Simulation summary

We ran DFT (PBEsol) on a Sr_Ba center in BaCaPtAl (R3m, No. 160) (1 out of 7) and found that its density of states within about 0.4 eV of the Fermi energy is 0.875 states/eV per atom.

When TaVPt6 (P4/mmm) is calculated with DFT (PBEsol), the density of states within about 0.4 eV of the Fermi energy is 0.811 states/eV per atom, the degree of spin polarisation around EF is 67.90 % and the largest local spin magnetic moment μ_spin is 1.857 μ_B.

When a neutral V_Al center (site 3 of 6) in RuCu3Al6 (P3m1, No. 156) (supercell size: 30 atoms) is calculated with hybrid DFT (HSE06), the density of states within about 0.4 eV of the Fermi energy is 0.236 states/eV per atom.

We ran hybrid DFT (HSE06) on a neutral Pd_Ga center (5-fold site) in Y2Pd4Ga3Ge (P-4m2, No. 115) (supercell size: 30 atoms) and found that its density of states within about 0.4 eV of the Fermi energy is 0.412 states/eV per atom.